DFT results

intermetallic CaMg2Pt2 (I4/mmm), lattice fixed to that of CaMg2Au2 by rMS-RPBEl => density of states within about 0.2 eV of the Fermi level 0.369 states/eV per atom
NiAg3In2 (Pm), on the lattice of AuAg3In2 by r2SCAN+rVV10 => density of states within about 0.2 eV of the Fermi level 0.355 states/eV per atom
ordered Sn0.5Ge0.5 (F-43m), +1.5% isotropic strain within the (001) plane by r2SCAN => density of states within about 0.2 eV of the Fermi level 0.019 states/eV per atom, energy relative to the unstrained cell 3.683 meV/atom, mean in-plane stress, positive in tension 1.340 GPa
intermetallic CaAu2 (Imma), lattice fixed to that of CaZn2 by r2SCAN+D3(BJ) => density of states within about 0.2 eV of the Fermi level 0.326 states/eV per atom
titanium nitride (TiN) (P-62m) by HSE06 => density of states within about 0.2 eV of the Fermi level 0.562 states/eV per atom
nickel carbide (Ni3C) (R-3c), +2.4% biaxial strain in (0001), no Poisson relaxation by r2SCAN => density of states within about 0.2 eV of the Fermi level 0.634 states/eV per atom, energy relative to the unstrained cell 15.06 meV/atom, mean in-plane stress, positive in tension 9.722 GPa
As4Te3 (R-3m), pressure: 1.5 GPa by r2SCAN+D4 => density of states within about 0.2 eV of the Fermi level 0.096 states/eV per atom
intermetallic CaAu2Sn2 (P21/m) by PBEsol (remark: doubtful) => density of states within about 0.2 eV of the Fermi level 0.325 states/eV per atom
intermetallic HfCuZn (P-6m2) by r2SCAN => density of states within about 0.2 eV of the Fermi level 0.708 states/eV per atom, mean Fermi velocity 4.764 10⁵ m/s, Drude plasma energy (mean over directions) 5.536 eV, Drude plasma energy (in the basal plane) 4.718 eV, Drude plasma energy (along c) 6.885 eV, resistivity times mean free path, ρλ (mean over directions) 8.520 10⁻¹⁶ Ω m²
GeSiC (P3m1), -1% strain applied along the [0001] axis by LDA => density of states within about 0.2 eV of the Fermi level 0.188 states/eV per atom
titanium aluminum boride (Ti3AlB) (Pm-3m) by LDA => density of states within about 0.2 eV of the Fermi level 0.617 states/eV per atom
intermetallic Rh5Pd (P4/mmm) by LDA => density of states within about 0.2 eV of the Fermi level 1.477 states/eV per atom
scandium titanium indium carbide (ScTi2InC) (P4/mmm) by HISS+SOC => density of states within about 0.2 eV of the Fermi level 0.455 states/eV per atom
Pt3SSe2Te3 (P3m1), +3% uniaxial deformation along [1-100], cell otherwise fixed by rVV10 => density of states within about 0.2 eV of the Fermi level 0.364 states/eV per atom, energy relative to the unstrained cell 9.120 meV/atom, uniaxial stress, positive in tension 3.998 GPa
Hf2Zr2CN3 (Pmm2) by WC => density of states within about 0.2 eV of the Fermi level 0.301 states/eV per atom
TiNbP2 (R3m) by r2SCAN => density of states within about 0.2 eV of the Fermi level 0.623 states/eV per atom, mean Fermi velocity 3.625 10⁵ m/s, Drude plasma energy (mean over directions) 3.862 eV, Drude plasma energy (in the basal plane) 3.696 eV, Drude plasma energy (along c) 4.175 eV, resistivity times mean free path, ρλ (mean over directions) 12.86 10⁻¹⁶ Ω m²
V4N (Cmmm) by HSE06 => density of states within about 0.2 eV of the Fermi level 0.374 states/eV per atom
Pd2AuInSn (P3m1) by LDA => density of states within about 0.2 eV of the Fermi level 0.425 states/eV per atom
Ti2SiN (R3m) by rSCAN => density of states within about 0.2 eV of the Fermi level 0.293 states/eV per atom, mean Fermi velocity 5.768 10⁵ m/s
Ag5Cu4 (I4/mmm) by SG4 => density of states within about 0.2 eV of the Fermi level 0.271 states/eV per atom
AuMg2GaO4 (I-42m) by optPBE-vdW => density of states within about 0.2 eV of the Fermi level 0.144 states/eV per atom
VMoGe4 (C2/m) by HSE06 => density of states within about 0.2 eV of the Fermi level 0.310 states/eV per atom
lutetium platinum silicide (LuPt2Si2) (I4/mmm) by BLYP => density of states within about 0.2 eV of the Fermi level 0.566 states/eV per atom
Ti4Pt3Cu (Pmmm) by HSE06 => density of states within about 0.2 eV of the Fermi level 0.820 states/eV per atom
Ti (P6/mmm), +1.5% uniaxial deformation along [0001], cell otherwise fixed by optB88-vdW => density of states within about 0.2 eV of the Fermi level 1.074 states/eV per atom, mean Fermi velocity 2.263 10⁵ m/s, energy relative to the unstrained cell 2.651 meV/atom, uniaxial stress, positive in tension 3.512 GPa
La2Pd2PBiO2 (P4mm), pressure: 5 GPa by HSE12s => density of states within about 0.2 eV of the Fermi level 0.335 states/eV per atom
intermetallic CaAgZn2Al (Imm2) by LDA => density of states within about 0.2 eV of the Fermi level 0.473 states/eV per atom
Ti2W2C3 (Imm2) by r2SCAN => density of states within about 0.2 eV of the Fermi level 0.384 states/eV per atom
intermetallic MoAl (Fd-3m) by HSE06 => density of states within about 0.2 eV of the Fermi level 0.169 states/eV per atom
intermetallic AuCu2 (Immm) by PBEsol => density of states within about 0.2 eV of the Fermi level 0.275 states/eV per atom, mean Fermi velocity 9.984 10⁵ m/s, shear modulus (Hill average) 44.90 GPa, Young's modulus (Hill average) 123.8 GPa, Poisson's ratio (Hill average) 0.378, longitudinal speed of sound in a polycrystal 4.128 km/s
nickel molybdenum oxide (NiMoO3) (R-3) by HSE06 (remark: doubtful: the run may have ended in a false, metastable or unconverged electronic or spin state) => density of states within about 0.2 eV of the Fermi level 0.217 states/eV per atom, spin polarisation near the Fermi level 94.60 %, largest spin moment on one atom 1.651 μB
anti-CdI2-type Ti2O (P-3m1) by r2SCAN => density of states within about 0.2 eV of the Fermi level 0.323 states/eV per atom, mean Fermi velocity 4.231 10⁵ m/s, Drude plasma energy (mean over directions) 3.803 eV, Drude plasma energy (in the basal plane) 3.172 eV, Drude plasma energy (along c) 4.822 eV, resistivity times mean free path, ρλ (mean over directions) 16.22 10⁻¹⁶ Ω m²